DFT (PBE) run on SrCaHfAlO6 (F-43m, cubic) finished: volumetric mass density = 5.764 g/cm3, average nearest-neighbor distance = 2.094 angstrom, lattice constant a = 7.908 angstrom, avg. NN distance at the Al site (6 neighbors) = 1.898 angstrom